Calculated properties

MACE-MPA-0 (machine-learned potential) gives WNi8 in I4/mmm a C44 of 127.8 GPa, a VRH Poisson's ratio of 0.304, a polycrystalline P-wave velocity of 5.645 km/s, an aggregate shear-wave velocity V_S of 2.993 km/s and a Debye temperature derived from elastic moduli of 442.8 K.
MACE-MPA-0 (machine-learned potential) predicts that AgCu5 in P-3m1, #164 has a C44 of 36.89 GPa, a VRH Poisson's ratio of 0.343, a polycrystalline P-wave velocity of 4.462 km/s, an aggregate shear-wave velocity V_S of 2.181 km/s and a Debye temperature derived from elastic moduli of 308.5 K.
DFT (PBEsol) predicts that TaRhCoCu in F-43m, #216 has a C44 of 126.8 GPa and a VRH Poisson's ratio of 0.401.
MACE-MPA-0 (machine-learned potential) gives ZrTa7 in P4/mmm, #123 a C44 of 34.85 GPa, a VRH Poisson's ratio of 0.424, a polycrystalline P-wave velocity of 3.682 km/s, an aggregate shear-wave velocity V_S of 1.335 km/s and a Debye temperature derived from elastic moduli of 169.9 K.
PET-OMat-S (machine-learned potential) predicts that Hf2MnRu3 in R-3m has a C44 of 50.13 GPa, a VRH Poisson's ratio of 0.364, a polycrystalline P-wave velocity of 4.668 km/s, an aggregate shear-wave velocity V_S of 2.161 km/s and a Debye temperature derived from elastic moduli of 287.6 K.
Stillinger-Weber (force field) predicts that Cd4ZnS4Se in R3m has a C44 of 37.01 GPa, a VRH Poisson's ratio of 0.240, a polycrystalline P-wave velocity of 4.894 km/s, an aggregate shear-wave velocity V_S of 2.862 km/s and a Debye temperature derived from elastic moduli of 325.7 K.
EAM (force field) gives Au8Ag in I4/mmm, #139 a C44 of 44.56 GPa, a VRH Poisson's ratio of 0.413, a polycrystalline P-wave velocity of 3.296 km/s, an aggregate shear-wave velocity V_S of 1.266 km/s and a Debye temperature derived from elastic moduli of 166.5 K.
PET-OMat-S (machine-learned potential) predicts that PdCoIn4 in P4/mmm, #123 has a C44 of 19.76 GPa, a VRH Poisson's ratio of 0.385, a polycrystalline P-wave velocity of 3.578 km/s, an aggregate shear-wave velocity V_S of 1.549 km/s and a Debye temperature derived from elastic moduli of 188.2 K.
MACE-MPA-0 (machine-learned potential) gives Mn2CrIr2CuGa2 in P-4m2, #115 a C44 of 107.3 GPa, a VRH Poisson's ratio of 0.341, a polycrystalline P-wave velocity of 4.705 km/s, an aggregate shear-wave velocity V_S of 2.312 km/s and a Debye temperature derived from elastic moduli of 322.2 K.
PET-OMat-S (machine-learned potential) gives Co6In2SnSb in P-6m2, #187 a C44 of 42.74 GPa, a VRH Poisson's ratio of 0.341, a polycrystalline P-wave velocity of 4.522 km/s, an aggregate shear-wave velocity V_S of 2.221 km/s and a Debye temperature derived from elastic moduli of 296.2 K.
PET-OMat-S (machine-learned potential) predicts that In3GaBP5 in R3m, #160 has a C44 of 32.24 GPa, a VRH Poisson's ratio of 0.305, a theoretical Vickers hardness (H_v, empirical model) of 4.539 GPa, a polycrystalline P-wave velocity of 4.980 km/s, an aggregate shear-wave velocity V_S of 2.638 km/s and a Debye temperature derived from elastic moduli of 311.9 K.
CHGNet 0.3.0 (machine-learned potential) predicts that CuMn2IO6 in R3, #146 has a C44 of 11.57 GPa, a VRH Poisson's ratio of 0.379, a polycrystalline P-wave velocity of 4.070 km/s, an aggregate shear-wave velocity V_S of 1.800 km/s and a Debye temperature derived from elastic moduli of 259.7 K.
PET-MAD-S 1.6+D3(BJ) (machine-learned potential) gives MgHgZnS3 in P3m1, #156 a C44 of 16.51 GPa, a VRH Poisson's ratio of 0.358, a polycrystalline P-wave velocity of 4.349 km/s, an aggregate shear-wave velocity V_S of 2.043 km/s and a Debye temperature derived from elastic moduli of 243.1 K.
MACE-MPA-0 (machine-learned potential) gives SrVB4 in P6/mmm, #191 a C44 of 146.1 GPa, a VRH Poisson's ratio of 0.199, a polycrystalline P-wave velocity of 9.039 km/s, an aggregate shear-wave velocity V_S of 5.540 km/s and a Debye temperature derived from elastic moduli of 839.5 K.
PET-OMat-S (machine-learned potential) predicts that Ga4SbAs3 in P63mc has a C44 of 28.44 GPa, a VRH Poisson's ratio of 0.230, a theoretical Vickers hardness (H_v, empirical model) of 5.108 GPa, a polycrystalline P-wave velocity of 4.337 km/s, an aggregate shear-wave velocity V_S of 2.569 km/s and a Debye temperature derived from elastic moduli of 288.4 K.
MACE-MPA-0 (machine-learned potential) predicts that Ti3CoPt2Si3 in P3m1, #156 has a C44 of 14.77 GPa, a VRH Poisson's ratio of 0.413, a polycrystalline P-wave velocity of 4.649 km/s, an aggregate shear-wave velocity V_S of 1.787 km/s and a Debye temperature derived from elastic moduli of 237.2 K.